Simulation summary

Task: estimate the HSE06 result for Ti5NbRh2 intermetallic in P-4m2, no. 115.
Answer: electronic DOS in a window of about ±0.2 eV centered on the Fermi energy 0.900 states/eV per atom

Task: estimate the r²SCAN result for lanthanum palladium gallium arsenide (La2Pd2GaAs) in P-6m2, no. 187.
Answer: volume 23.0 A^3/atom

Q: What does HSE06 give for ZnPtSb in F-43m (remark: without LO-TO splitting)?
A: The top zone-centre optical mode is 150 cm^-1.

Task: estimate the SevenNet-0 (machine-learned potential) result for silver aluminum fluoride (AgAlF6) in R-3, no. 148.
Answer: heat of formation -2.15 eV atom⁻¹

Task: estimate the MACE-MPA-0+D3(BJ) (machine-learned potential) result for Cu2Rb2SSe in Amm2, no. 38.
Answer: heat of formation -0.69 eV atom⁻¹

Task: estimate the PBEsol result for Ca2NiPdIn4 intermetallic in Amm2, no. 38.
Answer: lowest optical-branch frequency at the BZ center (negative for an imaginary mode) 73.24 cm^-1

Q: What does PET-MAD-S 1.6 (machine-learned potential) give for indium gallium aluminum phosphide (InGa4AlP6) in P3m1, no. 156?
A: The lowest optical-branch frequency at the BZ center (negative for an imaginary mode) is 42.92 cm^-1, the directionally averaged lattice thermal conductivity κL at 300 K is 38.40 W/mK, the in-plane (⊥ c) lattice thermal conductivity at 300 K is 45.12 W/mK, the κL,c(300 K) is 24.97 W/mK and the isotropic average of the lattice thermal conductivity tensor at 300 K in the absence of isotopic disorder is 39.53 W/mK.

Q: What does LDA give for lead tin oxide (Pb3SnO6) in R-3, no. 148 (uniaxial strain ∥ [11-20]: +1%)?
A: The theoretical VBM–CBM gap is 0.85 eV.

Q: What does AM05 give for Co4Al3GaGe4 in I4mm?
A: The theoretical VBM–CBM gap is 0.00 eV.

Q: What does PBEsol give for In5N2PSb2 in Imm2, no. 44?
A: The compression modulus is 57 GPa.

Q: What does PBEsol give for ScHfZnIn intermetallic in P4mm, no. 99?
A: The theoretical VBM–CBM gap is 0.00 eV.

Q: What does PBEsol give for alumina in R3m, no. 160 (biaxial ε∥ = -1.2%, (10-10) plane)?
A: The ΔE vs. the undeformed cell is 2.984 meV/atom and the mean biaxial stress (tension positive) is -4.343 GPa.